DFT results

## Br<sub>2</sub>INa (P6<sub>3</sub>/mmc), (11-20) facet, 11.5 Å thick film
HSE06 results
E<sub>surf</sub>: 0.1 J/m^2

## Al<sub>5</sub>Ni (P-3m1), (11-20) facet, 8.4 Å thick film
HSE06 results
density of states within about 0.2 eV of the Fermi energy: 0.332 states/eV per atom

## ScAlN2 (P3m1), Sn substituting for Al (site 1 of 2), 1 in 8
PBEsol results
remark: doubtful
total magnetic moment per cell: 0.483 Bohr magnetons
highest spin moment of any atom: 0.055 Bohr magnetons

## Al<sub>4</sub>Co<sub>2</sub>PtRu (Cmmm), neutral Co monovacancy, 32-atom simulation cell, with respect to the elemental phases
PBEsol results
defect formation energy: 1.2 eV